{"compound": "a-Si3N4 surface bearing 4.3 NH2 groups and 4.3 NH groups per nm²", "system": "MoCl5 adsorbed on a full inhibitor layer of acetylacetone (enol) (bound by Hacac + NH2* → C5H7O2* + NH3; 3.4 per nm²), in-plane cell area 1.16 nm²", "method": "rev-vdW-DF2//r²SCAN+rVV10", "remark": "not checked against measurements; one patch of a glass that a learned potential made; the slab has a lower form", "E_ads of the molecule (negative = bound) [eV]": -1.34}
{"compound": "H-terminated Si(100)-(2×1), one H per surface dimer atom", "system": "3-hexyne adsorbed, in-plane cell area 1.18 nm²", "method": "ωB97M-V//r²SCAN+rVV10", "remark": "not checked against measurements", "E_ads of the molecule (negative = bound) [eV]": -0.45}
{"compound": "amorphous SiO2 with 4.1 OH/nm²", "system": "Mo(C6H6)2 adsorbed on a full inhibitor layer of acetic acid (bound by AcOH + OH* → C2H3O2* + H2O; 3.4 per nm²), in-plane cell area 1.45 nm²", "method": "HSE06-D3(BJ)//r²SCAN+rVV10", "remark": "not checked against measurements; a structure isn't fully relaxed; one patch of a glass that a learned potential made; the slab has a lower form", "E_ads of the molecule (negative = bound) [eV]": -0.75}
{"compound": "bare Mo(110) surface", "system": "tricarbonyl(cycloheptatriene)molybdenum adsorbed on a full inhibitor layer of bis(dimethylamino)dimethylsilane (bound by SiMe2(NMe2)2 → SiC6H17N2* + ½ H2; 2.0 per nm²), less one molecule per cell,, in-plane cell area 1.54 nm²", "method": "optB88-vdW//r²SCAN+rVV10", "remark": "not checked against measurements; the adsorbed molecule has taken so much charge that it has all but reacted", "E_ads of the molecule (negative = bound) [eV]": -5.15}
{"compound": "bare TiN(100) slab", "system": "dicarbonyl(methylcyclopentadienyl)(nitrosyl)molybdenum adsorbed on a full inhibitor layer of acetylacetone (enol) (bound by Hacac → C5H7O2* + ½ H2; 3.4 per nm²), less one molecule per cell,, in-plane cell area 1.78 nm²", "method": "optB88-vdW//r²SCAN+rVV10", "remark": "not checked against measurements; it binds more strongly between the inhibitors", "E_ads of the molecule (negative = bound) [eV]": -0.71}
{"compound": "amorphous Ta2O5 with 4.7 OH/nm²", "system": "ethanol adsorbed, in-plane cell area 1.27 nm²", "method": "HSE06-D3(BJ)//r²SCAN+rVV10", "remark": "not checked against measurements; one patch of a glass that a learned potential made; the slab has a lower form", "E_ads of the molecule (negative = bound) [eV]": -1.15}
{"compound": "bare Cu(111) surface", "system": "H2O adsorbed on a full inhibitor layer of HCOOH (bound by HCOOH → CHO2* + ½ H2; 6.7 per nm²), in-plane cell area 1.48 nm²", "method": "optB88-vdW//r²SCAN+rVV10", "remark": "r2SCAN+rVV10 missed its lab check on layers' densities and losses; includes a rearrangement of the surface", "E_ads of the molecule (negative = bound) [eV]": -0.63}
{"compound": "amorphous TiO2 with 4.1 OH/nm²", "system": "MoO2Cl2 adsorbed on a full inhibitor layer of (dimethylamino)trimethylsilane (bound by SiMe3(NMe2) + H* → SiC3H9* + C2H7N; 3.4 per nm²), in-plane cell area 1.46 nm²", "method": "rev-vdW-DF2//r²SCAN+rVV10", "remark": "not checked against measurements; one patch of a glass that a learned potential made", "E_ads of the molecule (negative = bound) [eV]": -0.41}
{"compound": "amorphous HfO2 with 6.7 OH per nm²", "system": "tetrakis(dimethylamido)hafnium adsorbed on a full inhibitor layer of trimethoxy(phenyl)silane (bound by SiPh(OMe)3 + H* → SiC8H11O2* + CH4O; 2.5 per nm²), less one molecule per cell,, 1.19 nm² cell", "method": "ωB97M-V//r²SCAN+rVV10", "remark": "not checked against measurements; one patch of a glass that a learned potential made; the reference layer relaxed to a lower form", "E_ads of the molecule (negative = bound) [eV]": -1.11}
{"compound": "bare Ru(0001) surface", "system": "tris(dimethylamino)silane adsorbed, in-plane cell area 1.01 nm²", "method": "RPBE//r²SCAN+rVV10", "remark": "not checked against measurements", "E_ads of the molecule (negative = bound) [eV]": 1.34}
{"compound": "amorphous WO3 with 4.1 OH/nm² (model of the native oxide on W)", "system": "tricarbonyl(trimethylenemethane)ruthenium adsorbed on a full inhibitor layer of acetic acid (bound by AcOH + OH* → C2H3O2* + H2O; 3.4 per nm²), less one molecule per cell,, in-plane cell area 1.46 nm²", "method": "rev-vdW-DF2//r²SCAN+rVV10", "remark": "not checked against measurements; one patch of a glass that a learned potential made", "E_ads of the molecule (negative = bound) [eV]": -0.65}
{"compound": "amorphous Al2O3 with 7.2 OH/nm²", "system": "WCl5 adsorbed on a full inhibitor layer of aniline (bound by aniline + OH* → C6H6N* + H2O; 4.5 per nm²), in-plane cell area 1.11 nm²", "method": "HSE06-D3(BJ)//r²SCAN+rVV10", "remark": "not checked against measurements; its electronic state is in doubt; one patch of a glass that a learned potential made; the slab has a lower form", "E_ads of the molecule (negative = bound) [eV]": -0.50}